First-principles data

HSE06 on r2SCAN geometries run on amorphous InGaZnO4 (a-InGaZnO4), O atom (neighbours Ga at 1.84 Å (which has 4 O), In at 2.09 Å (5 O), In at 2.13 Å (4 O); 2.38 Å from the defect) at an O vacancy (charge +1; the missing O was bonded to 2 In, 1 Ga and 1 Zn; nearest metals In at 1.8 Å, In at 2.1 Å, Ga at 2.1 Å, Zn at 2.7 Å and In at 3.1 Å) (remark: a learned potential made the glass) finished: atomic s spin population ρs in the PAW sphere = 0.008 electrons, p-orbital spin population in the atom's PAW sphere = 0.076 electrons